First-principles data

Crystal; Symmetry; Theory; Result
Cu5Sb2; #72; DFT-r2SCAN; enthalpy of formation 0.09 eV/atom
Sr3GeO5; #205; DFT-PBEsol; "shear modulus 39 GPa; modulus of elasticity 102 GPa"
Cs15LiPd8I16Cl32; #8; HSEsol; "calculated density 4.25 g/cm^3; decomposition energy (negative if stable) 16 meV atom⁻¹"
CsGaSe2; #15; DD-RSH-CAM with spin-orbit coupling; calculated DD-RSH-CAM minimum direct gap minus fundamental gap 0.03 eV